Calculated properties

Crystal & Space group & Functional & Remark & Result \\
\hline
CoNi₅Al₉ & R3 & PET-OMat-S (machine-learned potential) & - & Hill-averaged shear modulus G_H 81.54 GPa; Hill Young's modulus E_H 203.1 GPa; frequency of the highest optical mode at Γ in the computed cell 392.8 cm-1; formation energy referenced to the P3̄m1 phases of Co₂Al₃ and Ni₂Al₃ -3.201 meV per atom; polycrystalline Poisson's ratio ν (Hill average) 0.245; longitudinal wave velocity of the polycrystalline aggregate 7.109 km s⁻¹ \\
Ti₃GaC & C2/m & PET-MAD-S 1.6 (machine-learned potential) & - & Hill-averaged shear modulus G_H 86.13 GPa; Hill Young's modulus E_H 211.4 GPa; polycrystalline Poisson's ratio ν (Hill average) 0.228; longitudinal wave velocity of the polycrystalline aggregate 6.810 km s⁻¹; S-wave velocity of the polycrystalline material 4.045 km s⁻¹; θ_D^el 550.5 K \\
Cr₂AsPS₈ & Cm & rVV10 & - & Hill-averaged shear modulus G_H 19.20 GPa; Hill Young's modulus E_H 48.49 GPa; frequency of the highest optical mode at Γ in the computed cell 545.5 cm-1; highest spin magnetic moment among all atomic sites 2.684 μB; formation energy referenced to the C2/m phases of CrPS₄ and CrAsS₄ 3.581 meV per atom; polycrystalline Poisson's ratio ν (Hill average) 0.263 \\
MgZr₂In & I4/mmm & PET-OMat-S (machine-learned potential) & - & Hill-averaged shear modulus G_H 31.67 GPa; Hill Young's modulus E_H 83.37 GPa; elastic stiffness coefficient c11 111.9 GPa; elastic stiffness coefficient c12 44.00 GPa; elastic stiffness coefficient c13 69.75 GPa; elastic stiffness coefficient c33 91.00 GPa \\
Sr4Ca4MgAg3 & P1 & PET-OMat-S (machine-learned potential) & - & Hill-averaged shear modulus G_H 8.46 GPa; Hill Young's modulus E_H 22.35 GPa; frequency of the highest optical mode at Γ in the computed cell 189.4 cm-1; polycrystalline Poisson's ratio ν (Hill average) 0.321; longitudinal wave velocity of the polycrystalline aggregate 3.154 km s⁻¹; S-wave velocity of the polycrystalline material 1.619 km s⁻¹ \\
Ti₄Co₅Ag & P4/mmm & SevenNet-l3i5 (machine-learned potential) & - & Hill-averaged shear modulus G_H 44.80 GPa; Hill Young's modulus E_H 122.5 GPa; elastic stiffness coefficient c11 199.9 GPa; elastic stiffness coefficient c12 129.9 GPa; elastic stiffness coefficient c13 128.1 GPa; elastic stiffness coefficient c33 215.5 GPa \\
BaZnO₂ & P3₁21 & MACE-MPA-0 (machine-learned potential) & - & Hill-averaged shear modulus G_H 31.17 GPa; Hill Young's modulus E_H 82.58 GPa; elastic stiffness coefficient c11 119.0 GPa; elastic stiffness coefficient c12 63.41 GPa; elastic stiffness coefficient c13 57.39 GPa; elastic stiffness coefficient c33 113.1 GPa \\
FeRuPd6Ni4 & C2/m & SevenNet-l3i5 (machine-learned potential) & - & Hill-averaged shear modulus G_H 60.98 GPa; Hill Young's modulus E_H 163.5 GPa; frequency of the highest optical mode at Γ in the computed cell 253.1 cm-1; formation energy referenced to the Cmmm phases of FePd₃Ni₂ and RuPd₃Ni₂ -3.024 meV per atom; polycrystalline Poisson's ratio ν (Hill average) 0.340; longitudinal wave velocity of the polycrystalline aggregate 4.925 km s⁻¹ \\
Sn₂PtSe₆ & P3̄1m & DFT (LDA) & doubtful: it relaxed to a cell whose proportions differ from the given one's by over 8% & Hill-averaged shear modulus G_H 21.79 GPa; Hill Young's modulus E_H 56.79 GPa; elastic stiffness coefficient c11 125.2 GPa; elastic stiffness coefficient c12 36.91 GPa; elastic stiffness coefficient c13 31.36 GPa; elastic stiffness coefficient c33 43.67 GPa \\
CsRb₂TcO₄ & I4̄2m & MACE-MPA-0 (machine-learned potential) & - & Hill-averaged shear modulus G_H 6.10 GPa; Hill Young's modulus E_H 16.80 GPa; elastic stiffness coefficient c11 51.22 GPa; elastic stiffness coefficient c12 17.16 GPa; elastic stiffness coefficient c13 18.04 GPa; elastic stiffness coefficient c33 19.97 GPa \\
ordered Sr₀.₅Ca₁.₅CuSb & P4̄m2 & SevenNet-l3i5+D3(BJ) (machine-learned potential) & - & Hill-averaged shear modulus G_H 13.84 GPa; Hill Young's modulus E_H 37.84 GPa; frequency of the highest optical mode at Γ in the computed cell 194.9 cm-1; formation energy referenced to the Fm3̄m phases of Sr₂CuSb and Ca₂CuSb 8.932 meV per atom; polycrystalline Poisson's ratio ν (Hill average) 0.367; longitudinal wave velocity of the polycrystalline aggregate 3.745 km s⁻¹ \\
NbV5IrAu & Pmm2 & PET-OMat-S (machine-learned potential) & - & Hill-averaged shear modulus G_H 82.93 GPa; Hill Young's modulus E_H 218.7 GPa; frequency of the highest optical mode at Γ in the computed cell 336.5 cm-1; formation energy referenced to the Pm3̄ phases of V₆IrAu and Nb₆IrAu 40.23 meV per atom; polycrystalline Poisson's ratio ν (Hill average) 0.319; longitudinal wave velocity of the polycrystalline aggregate 5.471 km s⁻¹ \\
La2Ti3MnB4 & C222 & MACE-MPA-0 (machine-learned potential) & - & Hill-averaged shear modulus G_H 29.93 GPa; Hill Young's modulus E_H 78.40 GPa; frequency of the highest optical mode at Γ in the computed cell 474.7 cm-1; formation energy referenced to the I4/mmm phases of LaMn₂B₂ and LaTi₂B₂ 35.63 meV per atom; polycrystalline Poisson's ratio ν (Hill average) 0.310; longitudinal wave velocity of the polycrystalline aggregate 4.445 km s⁻¹ \\
LaFe₂Si & R3m & PET-OMat-S (machine-learned potential) & - & Hill-averaged shear modulus G_H 40.85 GPa; Hill Young's modulus E_H 105.7 GPa; elastic stiffness coefficient c11 157.8 GPa; elastic stiffness coefficient c12 32.38 GPa; elastic stiffness coefficient c13 63.96 GPa; elastic stiffness coefficient c33 133.4 GPa \\
Sr2SiF8 & C2/m & PET-MAD-S 1.6 (machine-learned potential) & - & Hill-averaged shear modulus G_H 25.03 GPa; Hill Young's modulus E_H 66.63 GPa; polycrystalline Poisson's ratio ν (Hill average) 0.331; longitudinal wave velocity of the polycrystalline aggregate 5.109 km s⁻¹; S-wave velocity of the polycrystalline material 2.568 km s⁻¹; θ_D^el 354.6 K \\
Nb₂Pt & P4/nmm & MACE-MPA-0 (machine-learned potential) & - & Hill-averaged shear modulus G_H 72.67 GPa; Hill Young's modulus E_H 194.9 GPa; elastic stiffness coefficient c11 294.8 GPa; elastic stiffness coefficient c12 181.0 GPa; elastic stiffness coefficient c13 143.3 GPa; elastic stiffness coefficient c33 318.4 GPa \\